Calculated properties

oxygen-doped 2H-MoS<sub>2</sub> (P63/mmc) at a doping level of 3.7×10²⁰ atoms/cm³ (1% S-site substitution), bulk vdW solid, neutral dopant array, undoped-host lattice parameters from r2SCAN+rVV10, site point group 3m; r2SCAN+rVV10 (remark: not checked against measurements); mean nearest-neighbor distance of O: 2.066 Å; displacement of O from the lattice site: 0.52 Å; mean nearest-neighbor distance of the replaced atom in the undoped host: 2.405 Å
3C-SiC (F-43m) with O on 3.12% of the Si sites (1.5×10²¹ cm⁻³), periodic array of neutral dopants, at the undoped r2SCAN lattice, site symmetry mm2; DFT (r2SCAN) (remark: not checked against measurements); mean nearest-neighbor distance of O: 2.006 Å; shortest nearest-neighbor distance of O: 1.556 Å; longest nearest-neighbor distance of O: 2.457 Å; displacement of O from the lattice site: 0.47 Å; magnetic moment per dopant: 2 μB; mean nearest-neighbor distance of the replaced atom in the undoped host: 1.887 Å
O-substituted AlP (F-43m, P-site dopant fraction 6.25%, dopant concentration 1.5×10²¹ cm⁻³), ordered neutral dopants, r2SCAN lattice parameters of the pristine host, site symmetry 3m; DFT (r2SCAN) (remark: not checked against measurements); mean nearest-neighbor distance of O: 2.220 Å; shortest nearest-neighbor distance of O: 1.915 Å; longest nearest-neighbor distance of O: 3.136 Å; displacement of O from the lattice site: 0.64 Å; magnetic moment per dopant: 0.98 μB; mean nearest-neighbor distance of the replaced atom in the undoped host: 2.372 Å
O-doped 4H-SiC (P6₃mc, 3.0×10²¹ cm⁻³, 6.25% of Si sites substituted), periodic array of neutral dopants, site beside 4 C (quasi-cubic), at the undoped r2SCAN lattice, site symmetry m; DFT (r2SCAN) (remark: not checked against measurements; the structure may be peculiar to so small a cell; another form is close in energy, and other methods may prefer it); mean nearest-neighbor distance of O: 2.164 Å; shortest nearest-neighbor distance of O: 1.512 Å; longest nearest-neighbor distance of O: 2.816 Å; displacement of O from the lattice site: 0.35 Å; mean nearest-neighbor distance of the replaced atom in the undoped host: 1.885 Å; mean linear lattice strain if the cell were freed: 0.047 %